DFT results

When Ni_Co in AuCoO2 (P63/mmc) (1 of 8 replaced) is calculated with r2SCAN, the lattice constant a is 2.893 Å, the lattice constant c is 12.14 Å, the mean distance from the doped site to its 6 nearest neighbours is 1.970 Å and the change in volume per atom is 0.452 %.
We ran r2SCAN on Ti2Al5 (I4/mmm) and found that its lattice constant a is 2.830 Å and its lattice constant c is 28.29 Å.
When ScPd9Ag2 (P4/mmm) is calculated with r2SCAN, the lattice constant a is 3.964 Å and the lattice constant c is 11.86 Å.
We ran r2SCAN on Hf substituting for Ta in C15 TaV2 (Fd-3m) (1 in 8) and found that its lattice constant a is 7.130 Å, its mean distance from the doped site to its 16 nearest neighbours is 3.013 Å and its change in volume per atom is 0.890 %.
When a two-dimensional structure of Te2Se is calculated with HSE06, the lattice constant a is 4.060 Å and the height between the outermost atoms is 3.395 Å.
We ran r2SCAN on Pt substituting for Fe in rhombohedral BiFeO3 (R3c) (1 in 8) and found that its lattice constant a is 5.596 Å, its lattice constant c is 13.88 Å, its mean distance from the doped site to its 6 nearest neighbours is 2.057 Å and its change in volume per atom is 0.725 %.
When Rh5PtNi2 (I4/mmm) is calculated with r2SCAN, the lattice constant a is 5.310 Å and the lattice constant c is 7.559 Å.
We ran r2SCAN on Zn_Sn in L12 Pd3Sn (Pm-3m) (1 of 8 replaced) and found that its lattice constant a is 3.987 Å, its mean distance from the doped site to its 12 nearest neighbours is 2.792 Å and its change in volume per atom is -1.126 %.
We ran r2SCAN on TaMo3Ge4Si4 (Pm) and found that its lattice constant a is 6.251 Å, its lattice constant b is 3.388 Å, its lattice constant c is 8.589 Å and its β of the conventional cell is 90.00 °.
We ran r2SCAN on Mg substituting for Co (site 2 of 2) in FeCo2NiSe6 (R3) (1 in 6) (remark: doubtful) and found that its lattice constant a is 6.202 Å, its lattice constant c is 16.08 Å, its mean distance from the doped site to its 6 nearest neighbours is 2.643 Å and its change in volume per atom is 7.153 %.
When Zr_Ti in TiCo2Al2 (I4/mmm) (1 of 5 replaced) is calculated with PBEsol, the lattice constant a is 2.787 Å, the lattice constant c is 17.02 Å, the mean distance from the doped site to its 12 nearest neighbours is 2.866 Å and the change in volume per atom is 1.780 %.
When vanadium on the Nb site in NbCo4Al (F-43m) (1 of 4 replaced) is calculated with PBEsol, the lattice constant a is 6.535 Å, the mean distance from the doped site to its 16 nearest neighbours is 2.707 Å and the change in volume per atom is -0.987 %.
When BaMgAg (Pnma) is calculated with r2SCAN, the lattice constant a is 8.088 Å, the lattice constant b is 4.899 Å, the lattice constant c is 9.325 Å, the density is 4.845 g/cm³, the mean distance to the nearest neighbour is 3.051 Å and the shortest distance between two atoms is 2.876 Å.
When Zn_Co in Hg2CuTi-type Mn2CoGe (x_Zn = 25%) is calculated with PBEsol (remark: doubtful), the lattice constant a is 5.706 Å, the mean distance from the doped site to its 8 nearest neighbours is 2.518 Å and the change in volume per atom is 3.150 %.
We ran r2SCAN on BaZn2Ga6 (P4/mmm) and found that its lattice constant a is 4.832 Å and its lattice constant c is 7.791 Å.
We ran HSE06 on Ba2Y2O5 (C2/m) and found that its lattice constant a is 12.33 Å, its lattice constant b is 4.278 Å, its lattice constant c is 7.089 Å, its density is 5.692 g/cm³, its mean distance to the nearest neighbour is 2.342 Å and its β of the conventional cell is 123.8 °.
When Ti8Al2CN5 (P-3m1) is calculated with r2SCAN, the lattice constant a is 2.992 Å and the lattice constant c is 23.42 Å.
When Zr2Ta4C5Si (Pm) is calculated with r2SCAN, the lattice constant a is 5.624 Å, the lattice constant b is 3.209 Å and the lattice constant c is 8.642 Å.
We ran r2SCAN on YSc5Ga2N8 (Cm) and found that its lattice constant a is 13.93 Å, its lattice constant b is 3.188 Å and its lattice constant c is 10.56 Å.
When Ga_In (site 1 of 2) in indium monoantimonide-IV (Cmcm) (1 of 12 replaced) is calculated with PBEsol, the lattice constant a is 6.005 Å, the lattice constant b is 6.127 Å, the lattice constant c is 17.54 Å, the mean distance from the doped site to its 8 nearest neighbours is 3.161 Å and the change in volume per atom is -1.291 %.
When Ga4AlBN4Sb2 (Cm) is calculated with r2SCAN, the lattice constant a is 6.120 Å, the lattice constant b is 10.07 Å, the lattice constant c is 6.095 Å, the density is 5.836 g/cm³, the mean distance to the nearest neighbour is 1.929 Å and the β of the conventional cell is 111.0 °.
When Zr3TaN (Pm-3m) is calculated with r2SCAN, the lattice constant a is 4.493 Å, the density is 8.579 g/cm³, the mean distance to the nearest neighbour is 2.433 Å and the mean distance from Zr to its 2 nearest neighbours is 2.247 Å.
When Al_Zn in CsAuZnSe2 (Cmme) (x_Al = 25%) is calculated with r2SCAN, the lattice constant a is 6.302 Å, the lattice constant b is 13.70 Å, the lattice constant c is 6.813 Å, the mean distance from the doped site to its 4 nearest neighbours is 2.425 Å and the change in volume per atom is 0.454 %.
We ran r2SCAN on Ti_Sc in Sc4Ir7Ge6 (Im-3m) (1 of 8 replaced) and found that its lattice constant a is 8.130 Å, its mean distance from the doped site to its 12 nearest neighbours is 2.868 Å and its change in volume per atom is -0.593 %.